First-principles data

crystal, space group, system, theory, remark, result
3C-SiC, F-43m, "Fe on Si's site, 3C polytype, charge +2, spin 1, about Td symmetry, nucleus: Si with 4 C at 1.88 to 1.89 Å, 5.34 Å from the atom with the most spin, mean of 12 alike", HSE, may be spin-contaminated, net spin on the atom (in its Voronoi cell) 0.001 electrons; net p spin on the atom (in its PAW sphere) 0.001 electrons
monoclinic HfO2, P21/c, "Ba on Hf's site next to W on Hf's site, charge -2, spin 1, about C1 symmetry, nucleus: Hf with 7 O at 2.05 to 2.25 Å, 3.46 Å from the atom with the most spin", PBEsol on HSE06 geometries, -, net spin on the atom (in its Voronoi cell) 0.007 electrons
β-trisilicon tetranitride, -, "selenium replacing nitrogen (Se_{N}), charge -2, spin 1/2, on the N site with 3 Si at a mean 1.74 Å, about C1 symmetry, nucleus: Si with 3 N at 1.79 to 1.86 Å, 1 Se at 2.36 Å and 1 Si at 2.45 Å, 2.99 Å from the atom with the most spin", HSE, this charge is never the stable one, net spin on the atom (in its Voronoi cell) 0.103 electrons; net s spin on the atom (in its PAW sphere) 0.014 electrons; net p spin on the atom (in its PAW sphere) 0.023 electrons; net d spin on the atom (in its PAW sphere) 0.012 electrons
hafnium zirconate, Pc, "platinum replacing hafnium (Pt_{Hf}), polar orthorhombic phase, Hf and Zr in alternate (001) planes, charge +1, spin 1/2, about C1 symmetry, nucleus: Zr with 7 O at 2.01 to 2.38 Å, 2.38 Å from the atom with the most spin", PBEsol on HSE06 geometries, -, net spin on the atom (in its Voronoi cell) -0.005 electrons